First-principles data

Hf4N [Pm-3m, no. 221] / DFT-PBEsol / average volume per atom 18 Å³ per atom
Mg2Cd3ZnS6 [P-4m2] / DFT-r2SCAN / average volume per atom 23 Å³ per atom
AlVO4 [F-43m, no. 216], (001) plane strained biaxially by -2% / MS2 / average volume per atom 21 Å³ per atom
La2RuRhGe2 [P-4m2] / DFT-PBEsol / average volume per atom 21 Å³ per atom